First-principles data

HfZr3C2N2 (Cmmm) | r²SCAN+SOC | density of states within about 0.2 eV of the Fermi level 0.248 states/eV per atom
trigonal NbWSSe3 (P3m1) | HSE06+D3(BJ) | density of states within about 0.2 eV of the Fermi level 0.375 states/eV per atom